{"formula": "C15 ZrMo₂", "case": "single-crystalline, specularity parameter p = 0, average over crystal orientations", "xc": "r2SCAN+SOC + a Boltzmann size-effect model", "remark": "not checked against measurements; its bulk resistivity comes from a calculation that missed its lab check", "resistivity of a 5 nm wide square wire at 295 K [μΩ-cm]": 36.5, "resistivity of a 10 nm wide square wire at 295 K [μΩ-cm]": 24.5, "resistivity of a 20 nm wide square wire at 295 K [μΩ-cm]": 18.5, "resistivity of a 50 nm wide square wire at 295 K [μΩ-cm]": 15.0}
{"formula": "bare Ru(0001) versus amorphous SiO2 with 4.1 OH per nm²", "case": "initial uptake of AlCl3 after the inhibitor aniline (100 Pa; a full layer wherever it stays), precursor at 10 Pa", "xc": "transition-state theory on r2SCAN+rVV10 (no better than guessing on published processes)", "remark": "this method missed its lab check on sticking probabilities; first steps on ideal surfaces, not a film's selectivity; one patch of a glass that a learned potential made; the reference surface relaxed to a lower form; the slab has a lower form; this approach missed its lab check on selectivity; uptake on Ru(0001) may be too high; uptake on SiO2 may be too high", "log10(R_Ru(0001)/R_SiO₂) for uptake at 150 °C": 0.0, "log10(R_Ru(0001)/R_SiO₂) for uptake at 250 °C": 0.0, "log10(R_Ru(0001)/R_SiO₂) for uptake at 350 °C": 0.0}
{"formula": "elemental silicon", "sg": "Fd3̄m", "case": "1/2[11̄0](111) slip, shuffle set, εxx = εyy = +2% with x and y in the slip plane", "xc": "r²SCAN", "modulus of the Burgers vector for this slip [Å]": 3.927}
{"formula": "a-SiO₂ with an OH site density of 4.1 sites/nm²", "case": "reaction O-H* + HfI4 → O-HfI3* + HI, 1.45 nm² surface unit cell, gas-phase pressure of 10 Pa", "xc": "transition-state theory on rev-vdW-DF2//r2SCAN+rVV10", "remark": "this method missed its lab check on sticking probabilities; one patch of a glass that a learned potential made; the slab has a lower form", "log10 of the reverse rate constant in s⁻¹ at 250 °C": 11.4, "log10 of the probability of reaction per gas-surface collision at 250 °C": 0.0}
{"formula": "atomic Cl on the Al-terminated θ-CuAl2(001) surface", "case": "Cl areal density 1.4 nm⁻², minimum-energy site", "xc": "rev-vdW-DF2", "largest atomic displacement in the host lattice [Å]": 0.43, "host strain energy E_strain [eV]": 0.14}
{"formula": "low-density non-crystalline InGaZnO₄ (mass density 4.75 g/cm³)", "case": "O atom (bonded to 2 In, 1 Ga and 1 Zn; 3.50 Å from the defect) at an O vacancy holding one H (charge +1; as H on metal; the missing O was bonded to 2 In and 1 Ga; nearest metals Ga at 1.8 Å, In at 2.3 Å, In at 2.4 Å, Ga at 3.3 Å and Zn at 3.4 Å)", "xc": "r²SCAN", "remark": "not checked against measurements; a learned potential made the glass; without the cell's charged background, about 0.2 eV higher per unit of positive charge; with the core hole its sign may differ", "initial-state contribution to the O 1s binding energy shift from the average over O atoms in the defect-free film [eV]": 0.49, "initial-state O 1s core-level binding energy shift relative to the same atom in the defect-free structure [eV]": 0.35}
{"formula": "an isolated pair of neutral Hf and Au atoms", "case": "lowest electronic state found, relative to the separate atoms", "xc": "scalar-relativistic PBE0", "remark": "not checked against measurements", "interaction potential at an internuclear distance of 1 Å [eV]": 297.4}
{"formula": "clean (110) surface of molybdenum", "case": "intact adsorbed SiHCl3, adsorbate coverage of 0.89 per nm²", "xc": "r2SCAN on r2SCAN+rVV10 geometries", "remark": "at best metastable, as a reacted form is lower", "work function after adsorption [eV]": 3.58}